Simulation summary

* C3 Sn2 Zr5 (space group R-3m), (01-12) facet: DFT-PBEsol specific surface energy 1.84 J/m2
* Fe1 Mg3 O4 (space group C2/m), (11-2) facet: r2SCAN+U+rVV10 specific surface energy 1.18 J/m2
* Ag1 Al1 Se4 Zn2 (space group I-42m), (001) facet: DFT-r2SCAN specific surface energy 0.46 J/m2
* Cd8 Hg3 Os1 Te12 (space group P1), (111) facet: r2SCAN+rVV10 specific surface energy 0.34 J/m2